| Compound | Symmetry | Case | Method | Remark | Semilocal ionisation energy [eV] | Semilocal electron affinity [eV] |
|---|---|---|---|---|---|---|
| Tm2O2(CN2) | P-3m1 | (10-11) surface | r2SCAN+rVV10 | 4f levels left out | 6.05 | 1.72 |